| Compound | Space group | System | Functional | Remark | Top optical phonon [cm-1] |
|---|---|---|---|---|---|
| In2SeSn | I-42d, No. 122 | - | PET-OMAD-S (machine-learned potential) | without LO-TO splitting | 189 |
| Cu4K4S3Se | Imm2, No. 44 | - | PBEsol | without LO-TO splitting | 325 |
| beta-nickel monoaluminide | - | strained +2.25% in shear between [001] and [110] | PBEsol | without LO-TO splitting | 319 |
| Li3Nb2BiO9 | P-3m1 | - | PBEsol | without LO-TO splitting | 889 |
| AgO2Pb | P4/mmm, No. 123 | - | LDA | without LO-TO splitting | 569 |
| CdHgS2 | C2 | +1.2% biaxial strain in the (010) plane | PBEsol | without LO-TO splitting | 319 |
| Zr4AgGa | I422 | -2.4% uniaxial strain along [100], other dimensions held | r2SCAN | without LO-TO splitting | 263 |
| BaIn2 | Fd-3m, No. 227 | - | SevenNet-0 (machine-learned potential) | without LO-TO splitting | 79 |
| Re6AlGe | Pm-3 | - | HSE06 | without LO-TO splitting | 349 |
| LiP3Si2 | Imm2, No. 44 | strained +2.25% in shear between [001] and [100] | PBEsol | without LO-TO splitting | 518 |
| AlPd2Y | P63/mmc, No. 194 | - | r2SCAN | without LO-TO splitting | 286 |
| Hg3Se4Zn | I-42m, No. 121 | - | PBEsol | without LO-TO splitting | 204 |
| TaO2 | P-3m1 | - | LDA+SOC | without LO-TO splitting | 600 |
| MgIn2Se4 | I-42m | +1.6% biaxial strain in the (110) plane | PET-MAD-S 1.6 (machine-learned potential) | without LO-TO splitting | 278 |
| Li2PRb | R-3m, No. 166 | - | PET-MAD-S 1.6 (machine-learned potential) | without LO-TO splitting | 462 |
| AlAs4GaIn4Sb2 | P1, No. 1 | - | r2SCAN | without LO-TO splitting | 336 |